Crystal & Symmetry & Method & Incompressibility [GPa] \\
\hline
Al2ZrO5 & No. 63 & rigid-ion Morse (force field) & 200 \\